First-principles data

1. YZn2Al2 (I4/mmm): PET-OMat-S (machine-learned potential) (remark: without LO-TO splitting) top optical phonon 289 cm-1
2. CuAu-ordered GaAlAs2 (P-4m2), at 3 GPa: DFT-PBEsol (remark: without LO-TO splitting) top optical phonon 383 cm-1